DFT results

DFT (r2SCAN) predicts that an unsupported 5.06-nm-thick nanosheet with (110) faces, made of NiAl in Pm3̄m (25 atomic layers) has a g(EF), electronic density of states per atom at the Fermi level of 0.402 states/(eV atom).
PBEsol on rescaled r2SCAN geometries predicts that a free-standing 0.8 nm thick (10-10) film of Pt2Al3 in P-3m1 (7 atomic layers, both faces Al-terminated) has a g(EF), electronic density of states per atom at the Fermi level of 0.133 states/(eV atom).
DFT (r2SCAN) gives an unsupported 0.68-nm-thick nanosheet with (112) faces, made of NbAs in I4₁md (6 atomic layers, unlike faces with the top one Nb-terminated, with 3.2 N atoms/nm² adsorbed in an ordered layer on the top face) (remark: magnetic here, unlike the bulk, perhaps spuriously; functionals differ widely on its moments) a Fermi-level DOS normalized per conductor atom of 0.236 states/(eV atom).
RPBE on rescaled r2SCAN geometries gives an unsupported nanowire of diameter 0.61 nm with its axis along [100], made of TaN in Fm3̄m (12 atoms per repeat, as Ta6N6) (remark: partly reconstructed from the ideal cut) a g(EF), electronic density of states per atom at the Fermi level of 0.393 states/(eV atom).
RPBE on rescaled r2SCAN geometries predicts that an unsupported 0.79-nm-thick nanosheet with (101̄0) faces, made of NbSi₂ in P6₂22 (11 atomic layers, both faces Si-terminated and cut 0.66 Å above the next Si layer) has a g(EF), electronic density of states per atom at the Fermi level of 0.495 states/(eV atom).
RPBE on rescaled r2SCAN geometries gives a free-standing 0.46 nm diameter [110] nanowire of Al2Sc in Fd-3m (5 atoms per repeat, as Al3Sc2) a g(EF), electronic density of states per atom at the Fermi level of 1.18 states/(eV atom).
DFT (PBEsol) predicts that randomly placed Pd atoms on Al sites in Al in Fm-3m (2.9 per 100 lattice sites) has a g(EF), electronic density of states per atom at the Fermi level of 0.40 states/(eV atom).
r2SCAN on PBEsol geometries predicts that randomly distributed substitutional Ge on Al sites in RuAl in Pm3̄m (11.8 per 100 lattice sites, or 24% of the Al sites) has a g(EF), electronic density of states per atom at the Fermi level of 0.69 states/(eV atom).
PBEsol + non-self-consistent spin-orbit coupling on rescaled r2SCAN geometries predicts that an unsupported 1.1-nm-thick nanosheet with (110) faces, made of Os₂Al₃ in I4/mmm (5 atomic layers) has a g(EF), electronic density of states per atom at the Fermi level of 0.755 states/(eV atom).
LDA on PBEsol geometries predicts that amorphous Ru36Al54C10 (melt-quenched) (remark: some light atoms bonded to each other; not fully relaxed; a learned potential made the glass) has a total DOS per atom at the Fermi energy of 0.35 states/(eV atom).
LDA on PBEsol geometries gives randomly distributed substitutional Zn on Al sites in CuAl₂ in I4/mcm (24.8 per 100 lattice sites, or 37% of the Al sites) a g(EF), electronic density of states per atom at the Fermi level of 0.34 states/(eV atom).
RPBE on rescaled PBEsol geometries predicts that a free-standing 2.2 nm thick (111) film of Ni in Fm-3m (11 atomic layers) has a g(EF), electronic density of states per atom at the Fermi level of 1.75 states/(eV atom).
LDA on PBEsol geometries gives atomic site-swapping disorder in ZrAl in Cmcm (long-range order parameter 0.00, where 1 is ordered and 0 random) (remark: the lattice partly rebuilt itself on relaxing; a cell changed shape, which a film might not allow) a g(EF), electronic density of states per atom at the Fermi level of 0.75 states/(eV atom) and an energy per atom relative to the perfect crystal of 0.185 eV/atom.
PBEsol on rescaled r2SCAN geometries gives an unsupported nanowire of diameter 0.86 nm with its axis along [001], made of IrSi in Pnma (26 atoms per repeat, as Ir13Si13) a g(EF), electronic density of states per atom at the Fermi level of 0.477 states/(eV atom).
RPBE on rescaled r2SCAN geometries predicts that a free-standing 1.87 nm thick (110) film of OsSi in Pm-3m (9 atomic layers) has a g(EF), electronic density of states per atom at the Fermi level of 0.374 states/(eV atom).
r2SCAN on PBEsol geometries gives a-Ru₃₀Ta₄₅N₂₅ (melt-quenched) (remark: a learned potential made the glass) a total DOS per atom at the Fermi energy of 0.52 states/(eV atom).
LDA on PBEsol geometries gives amorphous Ni36Al24N40 (melt-quenched, begun with parallel moments) (remark: some light atoms bonded to each other; its elements have begun to separate, so it may depend on the cell's size; not fully relaxed; a learned potential made the glass) a total DOS per atom at the Fermi energy of 0.47 states/(eV atom).
r2SCAN on PBEsol geometries predicts that randomly distributed substitutional V on Ru sites in Ru in P6₃/mmc (3.1 per 100 lattice sites) has a g(EF), electronic density of states per atom at the Fermi level of 0.78 states/(eV atom).
LDA on PBEsol geometries predicts that atomic site-swapping disorder in Al₂Ti in Cmmm (long-range order parameter -0.01, where 1 is ordered and 0 random, begun with parallel moments) (remark: relaxed without spin) has a g(EF), electronic density of states per atom at the Fermi level of 0.76 states/(eV atom) and an energy per atom relative to the perfect crystal of 0.217 eV/atom.
r2SCAN on PBEsol geometries gives randomly distributed substitutional Rh on W sites in W in Im3̄m (3.0 per 100 lattice sites) a g(EF), electronic density of states per atom at the Fermi level of 0.52 states/(eV atom).
PBEsol on rescaled r2SCAN geometries predicts that an unsupported 0.21-nm-thick nanosheet with (110) faces, made of PtAl₂ in Fm3̄m (1 atomic layer) has a g(EF), electronic density of states per atom at the Fermi level of 0.597 states/(eV atom).
RPBE on rescaled r2SCAN geometries gives an unsupported nanowire of diameter 0.61 nm with its axis along [100], made of Ru₂Si in Pnma (12 atoms per repeat, as Ru8Si4) (remark: functionals differ widely on its moments) a g(EF), electronic density of states per atom at the Fermi level of 1.73 states/(eV atom).
DFT (PBEsol) gives randomly distributed substitutional F on Ru sites in RuSi in Pm3̄m (6.1 per 100 lattice sites, or 12% of the Ru sites) (remark: many defects may have changed form on relaxing) a g(EF), electronic density of states per atom at the Fermi level of 0.23 states/(eV atom).
DFT (PBEsol) gives randomly distributed substitutional Co on Ni sites in NiSi₂ in Fm3̄m (2.9 per 100 lattice sites, or 9% of the Ni sites) a g(EF), electronic density of states per atom at the Fermi level of 0.25 states/(eV atom).